DFT results

VAu (space group P4/mmm), +3% uniaxial strain along [001], other dimensions held
functional: OFR2
electronic density of states near the Fermi level (within about 0.2 eV): 1.184 states/eV per atom
mean carrier speed at the Fermi energy: 3.495 10⁵ m/s
strain energy: 9.565 meV atom⁻¹
uniaxial stress (+ tensile, − compressive): 7.280 GPa

Al2CoPd6 (space group Fmmm, No. 69)
functional: GGA-PBEsol
remark: not the ground state
electronic density of states near the Fermi level (within about 0.2 eV): 0.834 states/eV per atom
near-EF spin polarization: -58.15 %
Hill-averaged shear modulus GH: 53.56 GPa
VRH-averaged elastic modulus E: 146.5 GPa
highest spin magnetic moment among all atomic sites: 1.768 μ_B
polycrystalline Poisson's ratio ν (Hill average): 0.367